Computed values

Within HSE06, Hf6Sn3SiO20 in P2/c is found to have a magnetization M of 0.00 Bohr magnetons per atom.

Within r2SCAN+D4, delafossite copper(I) gallium oxide in R-3m is found to have a magnetization M of 0.00 Bohr magnetons per atom.

Within r2SCANh, Li5Sc4NbRh4CdSn5 in I-4 is found to have a magnetization M of 0.00 Bohr magnetons per atom.

Within HSEsol, TlCaF3 in R3c is found to have a magnetization M of 0.00 Bohr magnetons per atom.